Q: What does HSE06 give for TlLu3V4O16 (#115)?
A: The calculated bandgap energy is 3.69 eV.